Computed values

formula; theory; remark; electron barrier [eV]; hole barrier [eV]
I41/amd YSi2(103) on P63/mmc MoTe2(0001); r2SCAN+rVV10 with HSE06 band edges; this method failed a lab check: a barrier's change between two metals on one substrate; 0.291; 0.917